Calculated properties

At the AM05 level, TlMnF₆ (thallium manganese fluoride) (space group R3̄) (at the lattice parameters of TlCoF₆) shows a density of states within about 0.2 eV of the Fermi energy of 0.227 states/eV per atom, a spin polarization P close to the Fermi level of 7.27 % and a largest local spin magnetic moment μ_spin of 2.465 μ_B.
According to MS-B86bl, ordered Hf₀.₅Zr₀.₅Cu (space group P4mm) has a density of states within about 0.2 eV of the Fermi energy of 0.555 states/eV per atom and an average vF of 4.954 10⁵ m/s.
According to r2SCAN meta-GGA, the Nb-Cu-Ni compound NbCuNi₆ (space group Cmmm) ((001) biaxial strain, ε = -2%) has a density of states within about 0.2 eV of the Fermi energy of 0.958 states/eV per atom, a strain energy of 10.09 meV per atom and a direction-averaged in-plane stress σip (positive for tension) of -7.301 GPa.
According to DFT-LDA, ordered Ga₀.₈Al₀.₂P₀.₄Sb₀.₆ (space group R3m) has a density of states within about 0.2 eV of the Fermi energy of 0.028 states/eV per atom.
According to DFT-LDA, Ga₄N₃As (space group P3m1) (uniaxial ε_[11̄00] = +3%, ε⊥ = 0) has a density of states within about 0.2 eV of the Fermi energy of 0.095 states/eV per atom.
At the HSE06 hybrid DFT level, ordered Ta₀.₅Nb₀.₅W (space group C2/m) shows a density of states within about 0.2 eV of the Fermi energy of 0.669 states/eV per atom and an average vF of 6.742 10⁵ m/s.
At the SCAN level, TiNi2Si (space group P63/mmc) (on the lattice of ScNi2Si) shows a density of states within about 0.2 eV of the Fermi energy of 0.845 states/eV per atom.
According to DFT (PBEsol), Ti₄AgC₂Sb (space group P6̄m2) has a density of states within about 0.2 eV of the Fermi energy of 0.599 states/eV per atom, a polycrystalline shear modulus in the Voigt-Reuss-Hill approximation of 62.83 GPa, a Hill-averaged Young's modulus of 164.3 GPa, an elastic constant C11 of 247.2 GPa, an elastic constant C12 of 113.4 GPa and an elastic constant C13 of 76.95 GPa.